DFT results

[GGA-PBEsol] SrCaVO4 (I4mm), +4.5% shear strain between [110] and [001]: magnetization M = 0.12 μ_B/atom
[revPBE] CdMnO2 (R-3m), biaxial ε∥ = +2.25%, (0001) plane (remark: not the ground state): magnetization M = 1.24 μ_B/atom
[r²SCAN] La2FeAlO6 (P4/mmm): magnetization M = 0.23 μ_B/atom
[rVV10] TiSi3C3Sn (P3m1): magnetization M = 0.04 μ_B/atom
[LDA] V3Mn3Sn2 (Pm), +1% uniaxial strain along [010]: magnetization M = 0.35 μ_B/atom
[r²SCAN] NiPd (R-3m): magnetization M = 0.58 μ_B/atom
[GGA-PBE] Fe2Rh3Ge3 (Pbam): magnetization M = 0.00 μ_B/atom
[WC] CdCr2Se4 spinel, uniaxially strained by +2% along [111]: magnetization M = 0.86 μ_B/atom [measured: unstrained CdCr2Se4 (spinel, Fd-3m): saturation moment per atom = 0.803 μB]